Calculated properties

crystal, symmetry, functional, calculated VBM–CBM gap [eV]
IrB, P4/nmm, HSEsol, 0.0